DFT results

Q: What does PBE+D3(BJ) give for a neutral selenium-site vacancy (V_{Se}) (site 4 of 4) in WMo3S4Se4 (#6) (24-atom cell)?
A: The average outward displacement of the defect's nearest neighbors is -0.053 Å and the maximum change in position of a host atom is 0.067 Å.

Q: What does DFT (r2SCAN) give for a neutral O vacancy (next to 1 Ru and 2 Ti) in TiRuO4 (P-421m) (24-atom cell)?
A: The average outward displacement of the defect's nearest neighbors is 0.243 Å and the maximum change in position of a host atom is 0.360 Å.